First-principles data

Q: What does r²SCAN give for an O atom (bonded to 2 In, 1 Ga and 1 Zn at 1.99 to 2.30 Å) in amorphous oxide with a metal composition of In:Ga:Zn = 3:2:1 (defect-free, quenched sample 3) (remark: such values missed their lab check; a learned potential made the glass)?
A: The ¹⁷O quadrupole coupling constant (C_Q) is 2.55 MHz and the EFG tensor asymmetry is 0.59.

Q: What does ωB97M(2) with measured sublimation enthalpies give for the reaction Pt(CH3)2(cod)(g) + CH3CH(CH3)OH(g) → Pt(s) + CH3C(CH3)O(g) + 5 C2H2(g) + 5 H2(g) (cod: 1,5-cyclooctadiene) (remark: the same calculation in ωB97M-V missed its lab check)?
A: The change in enthalpy on reaction, ΔH, at 298 K is 11.66 eV.